Formula; Space group; Case; Functional; Density of states within about 0.2 eV of the Fermi level [states/eV per atom]
Ti₂Se₃; R3̄c, no. 167; +1% biaxial strain in the (0001) plane; LAK; 0.438